[r2SCAN+rVV10] Ga2SnTe in I-42d: vibrational free energy (50 K) = 24 meV/atom, vibrational free energy (100 K) = 17 meV/atom, vibrational free energy (200 K) = -8 meV/atom, vibrational free energy (298 K) = -45 meV/atom, vibrational free energy (600 K) = -201 meV/atom, vibrational free energy (1000 K) = -467 meV/atom
[r2SCAN+rVV10] Sb4Se3 in R-3m: vibrational free energy (50 K) = 18 meV/atom, vibrational free energy (100 K) = 10 meV/atom, vibrational free energy (200 K) = -20 meV/atom, vibrational free energy (298 K) = -61 meV/atom, vibrational free energy (600 K) = -233 meV/atom, vibrational free energy (1000 K) = -522 meV/atom
[r2SCAN meta-GGA] TaB2 in I41/amd: vibrational free energy (50 K) = 84 meV/atom, vibrational free energy (100 K) = 83 meV/atom, vibrational free energy (200 K) = 76 meV/atom, vibrational free energy (298 K) = 63 meV/atom, vibrational free energy (600 K) = -9 meV/atom, vibrational free energy (1000 K) = -157 meV/atom
[r2SCAN meta-GGA] LiHC2O2 in P-1: vibrational free energy (50 K) = 150 meV/atom, vibrational free energy (100 K) = 149 meV/atom, vibrational free energy (200 K) = 143 meV/atom, vibrational free energy (298 K) = 132 meV/atom, vibrational free energy (600 K) = 74 meV/atom, vibrational free energy (1000 K) = -46 meV/atom
[r2SCAN meta-GGA] Sr8RhSi2O14 in C2: vibrational free energy (50 K) = 61 meV/atom, vibrational free energy (100 K) = 59 meV/atom, vibrational free energy (200 K) = 46 meV/atom, vibrational free energy (298 K) = 26 meV/atom, vibrational free energy (600 K) = -74 meV/atom, vibrational free energy (1000 K) = -261 meV/atom
[r2SCAN+rVV10] VSb3Se8 in R-3m: vibrational free energy (50 K) = 25 meV/atom, vibrational free energy (100 K) = 20 meV/atom, vibrational free energy (200 K) = -3 meV/atom, vibrational free energy (298 K) = -37 meV/atom, vibrational free energy (600 K) = -186 meV/atom, vibrational free energy (1000 K) = -443 meV/atom
[r2SCAN+rVV10] Cs2Te in Pnma: vibrational free energy (50 K) = 6 meV/atom, vibrational free energy (100 K) = -8 meV/atom, vibrational free energy (200 K) = -53 meV/atom, vibrational free energy (298 K) = -110 meV/atom, vibrational free energy (600 K) = -330 meV/atom, vibrational free energy (1000 K) = -682 meV/atom
[r2SCAN meta-GGA] Nd3CuGeS7 in P63: vibrational free energy (50 K) = 37 meV/atom, vibrational free energy (100 K) = 33 meV/atom, vibrational free energy (200 K) = 17 meV/atom, vibrational free energy (298 K) = -10 meV/atom, vibrational free energy (600 K) = -135 meV/atom, vibrational free energy (1000 K) = -359 meV/atom